When the elementary step CHCOH* + * → CCOH* + H* on Ru(10-11) is calculated with rev-vdW-DF2 (remark: this method missed its lab check), the E_a from the adsorbed reactant is 0.67 eV and the transition-state energy referenced to the vapor-phase reactant is -3.30 eV.
We ran optB88-vdW//rev-vdW-DF2 on decomposition of adsorbed Mo(CO)3 to adsorbed Mo(CO)2 and adsorbed CO on the Mo(321) surface (remark: the same calculation in rev-vdW-DF2 missed its lab check) and found that its E_a from the adsorbed reactant is 0.40 eV.